With TASK, we obtain for the (11-20) surface of MoCrC (P3m1) (7.3 Å film) an electronic DOS in a window of about ±0.2 eV centered on the Fermi energy of 0.745 states/eV per atom.
Calculations on the HgZn<sub>3</sub>Se<sub>4</sub>(11-20) surface (No. 156) (4.1 Å film) with r2SCAN meta-GGA yield a surface formation energy of 0.24 J/m^2.
Calculations on TaPd (No. 129) with MS1 yield an electronic DOS in a window of about ±0.2 eV centered on the Fermi energy of 0.504 states/eV per atom and a Fermi velocity averaged over the Fermi surface of 5.119 10⁵ m/s.
With r²SCAN+D3(BJ)-ATM, we obtain for S substituting for C in rock-salt TiC (Fm-3m) (1 in 27) an electronic DOS in a window of about ±0.4 eV centered on the Fermi energy of 0.170 states/eV per atom.
Calculations on the ScRuCoP<sub>2</sub>(100) surface (No. 119) (5.7 Å film) with r²SCAN+rVV10 yield an electronic DOS in a window of about ±0.2 eV centered on the Fermi energy of 0.683 states/eV per atom.
Calculations on Pt<sub>5</sub>CdSi (No. 123) with r²SCAN+rVV10+SOC yield a calculated E<sub>g</sub> of 0.00 eV.
With r²SCAN+SOC, we obtain for the AuPd<sub>2</sub>InSn<sub>2</sub>(10-10) surface (No. 164) (4.0 Å film) a work function φ of 4.47 eV.
Calculations on a neutral Nb-on-Ti antisite in Ti2TaNbCo12 (P4/mmm) (32-atom cell, from the pure elements) with r²SCAN+rVV10 (remark: doubtful: the cells may be in different spin or electronic states, so their differences needn't come from the stated change) yield a defect formation energy of 0.34 eV.
With DFT (PBEsol), we obtain for Zr2Co3Al (P63/mmc) an incompressibility of 177 GPa.
Calculations on the SrAgAl<sub>2</sub>Si(010) surface (No. 44) (4.4 Å film) with DFT (PBEsol) yield a surface formation energy of 0.98 J/m^2.
With r²SCAN+SOC, we obtain for Ba4Mg5La (P4/mmm) (remark: doubtful) an electronic DOS in a window of about ±0.2 eV centered on the Fermi energy of 0.960 states/eV per atom.
With HSE06 hybrid DFT, we obtain for zirconium substituting for titanium (next to 4 Co, 6 Ti and 4 W) in Ti<sub>4</sub>WCo<sub>3</sub> (No. 123) (1 in 16) a substitutional energy of 0.70 eV.